DFT results

According to r2SCAN meta-GGA, an interstitial H atom in Ir3Si2 (space group P-3m1) has a binding energy for single-H insertion of -0.80 eV, an effective volume of one added hydrogen atom of 2.2 Å³ and a M_tot(host cell + one H atom) − M_tot(host cell) of 0.00 Bohr magnetons.

According to HSEsol, Cu4Hg8Ga3RhS16 (space group C2) has a maximum atomic magnetic moment μ_max of 0.94 Bohr magnetons and a saturation magnetization of 0.03 T.

At the r2SCAN meta-GGA level, LiAsN2 (space group Pna21) shows an ion-clamped dielectric constant (r²SCAN) of 4.61.

According to r²SCAN+U+rVV10, Fe2(C2O4)(HPO4)2·2H2O (space group P-1) has a density of 2.70 g/cm3 and an energy above the lowest-energy combination of other phases of 31 meV per atom.